Calculations on the (10-12) surface plane of LuBeGe (space group P-6m2, No. 187) with r2SCAN+rVV10 yield an E_surf of 2.04 J m⁻².
Calculations on the (111) surface plane of HfZr3O8 (space group P1, No. 1) with DFT (r2SCAN) yield an E_surf of 1.37 J m⁻².
Calculations on the (0001) surface plane of Ti6ON (space group P-31c, No. 163) with DFT (r2SCAN) yield an E_surf of 2.35 J m⁻².
Calculations on the (01-15) surface plane of Hf2ZrC2 (space group R-3m, No. 166) with DFT (r2SCAN) yield an E_surf of 1.97 J m⁻².
With DFT (r2SCAN), we obtain for the (010) surface plane of Ba2La2O5 (space group Pbam, No. 55) an E_surf of 0.74 J m⁻².
With r2SCAN+U, we obtain for the (21-30) surface plane of Li2Co3NbO8 (space group P63mc, No. 186) (no spin) an E_surf of 1.42 J m⁻².
With r2SCAN+U+rVV10, we obtain for the (010) surface of RhBr3 (space group Pnma) an E_surf of 0.13 J m⁻².
With DFT (r2SCAN), we obtain for the (10-11) surface plane of ThMn2Co3 (space group P6/mmm, No. 191) an E_surf of 1.88 J m⁻².
Calculations on the (01-12) surface plane of Y2Mn5Co12 (space group R-3m, No. 166) with DFT (r2SCAN) yield an E_surf of 1.82 J m⁻².
Calculations on the (001) surface of BaOsSi (space group P4/nmm) with r2SCAN+rVV10 yield an E_surf of 0.23 J m⁻².
Calculations on the (01-15) surface plane of Sc2Fe3Al (space group R-3m, No. 166) with DFT (r2SCAN) yield an E_surf of 1.84 J m⁻².
With r2SCAN+U, we obtain for the (13-1) surface plane of Hg2WO4 (space group C2/c, No. 15) an E_surf of 0.34 J m⁻².
With DFT (r2SCAN), we obtain for the (310) surface plane of Fe8Co3 (space group C2/m, No. 12) an E_surf of 2.85 J m⁻².
Calculations on the (11-20) surface plane of Ta2MnFe3 (space group P63/mmc, No. 194) with DFT (r2SCAN) yield an E_surf of 2.76 J m⁻².
With r2SCAN+rVV10, we obtain for the (111) surface of InAs2Te (space group P4/mmm) (remark: perhaps lowered by a distortion) an E_surf of 0.20 J m⁻².
Calculations on the (130) surface plane of Zn4Sn2O7(O3) (space group Imm2, No. 44) with DFT (r2SCAN) (remark: may be polar) yield an E_surf of 0.73 J m⁻².
With r2SCAN+rVV10, we obtain for the (010) surface plane of In5Te3 (space group Cmcm, No. 63) an E_surf of 0.37 J m⁻².
With DFT (r2SCAN), we obtain for the (100) surface of SrBi4Ti4O15 (space group Cmc21) an E_surf of 0.84 J m⁻².
Calculations on the (201) surface plane of CsIn5S8 (space group C2/m, No. 12) with r2SCAN+rVV10 yield an E_surf of 0.36 J m⁻².
Calculations on the (100) surface plane of Hf4CO (space group P21/c, No. 14) with r2SCAN+rVV10 yield an E_surf of 2.05 J m⁻².
Calculations on the (201) surface plane of Sr4Zr3TiO12 (space group P4/mmm, No. 123) with DFT (r2SCAN) (remark: perhaps lowered by a distortion) yield an E_surf of 1.21 J m⁻².
With DFT (r2SCAN), we obtain for the (111) surface plane of LaGe (space group Cmcm, No. 63) an E_surf of 0.81 J m⁻².
With DFT (r2SCAN), we obtain for the (210) surface plane of HfNi4As2 (space group P42/mnm, No. 136) (no spin) an E_surf of 1.60 J m⁻².
Calculations on the (100) surface plane of fcc La (space group Fm-3m, No. 225) with DFT (r2SCAN) yield an E_surf of 0.72 J m⁻².